## hexagonal Sc2FeCo3 (10-10) (space group P6_3/mmc, no. 194), 4.2 Å film
PBEsol+SOC results
net magnetization: 0.86 μB per atom

## cubic WMn2Si (110) (space group Fm-3m, no. 225), 10.1 Å film
HISS results
net magnetization: 0.54 μB per atom

## tetragonal EuAu2Ge2 (100) (space group I4/mmm, no. 139), 8.8 Å film
HSE results
net magnetization: 1.41 μB per atom

## orthorhombic KY2MnO5 (space group Immm, no. 71)
r2SCAN-L results
net magnetization: 0.44 μB per atom

## PrMnSi (space group P4/nmm)
r²SCAN results
net magnetization: 2.27 μB per atom

## monoclinic Fe4ZnGa (110) (space group C2/m, no. 12), 10.5 Å film
HSE results
net magnetization: 1.88 μB per atom

## monoclinic VPdTe4 (space group Cm, no. 8), two-dimensional (2D) nanosheet, 1 layer
optB86b-vdW results
net magnetization: 0.14 μB per atom

## tetragonal ErAu4 (space group I4/m, no. 87)
DFT-LDA results
net magnetization: 0.50 μB per atom

## trigonal CoAuIn (space group P3m1, no. 156)
GGA-PBEsol results
net magnetization: 0.32 μB per atom

## rhombohedral FePtPdNi (11-20) (space group R3m, no. 160), 6.7 Å film
HSE results
net magnetization: 1.23 μB per atom

## MnFe3Co, (010) film, about 8 Å thick (on the ordered crystal's own axes), with Pt for the outermost Mn
GGA-PBEsol results
net magnetization: 1.98 μB per atom

## VSn2, (0001)-oriented film, about 7 Å thick, with Ge for the outermost Sn
WC results
net magnetization: 0.71 μB per atom

## AgMnSe2 (space group R3m)
GGA-PBEsol results
remark: not the ground state
net magnetization: 0.95 μB per atom

## CoCr2Te4 (space group C2/m)
GGA-PBEsol results
net magnetization: 1.01 μB per atom

## Ni2Cu (space group C2/c)
HSEsol results
remark: doubtful: the cells may be in different spin or electronic states, so their differences needn't come from the stated change
net magnetization: 0.58 μB per atom

## tetragonal triiron aluminide (space group I4/mmm, no. 139)
HISS results
remark: doubtful: the run may have ended in a false, metastable or unconverged electronic or spin state
net magnetization: 2.02 μB per atom
lab value: Fe3Al (Fm-3m): saturation moment per atom = 1.3 μB